Calculated properties

- Be3Cd2Te5 [I-4m2]: HSE calculated bandgap 2.5 eV
- F6HfLiRb [P312]: HSE calculated bandgap 9.5 eV
- AsS3Tl3 [R3m], -1.6% biaxial strain in the (0001) plane: HSE06@PBE calculated bandgap 1.3 eV
- Cd2Zn3Se3Te2 [R3m], on the lattice of Hg2Zn3Se3Te2: HSE calculated bandgap 0.8 eV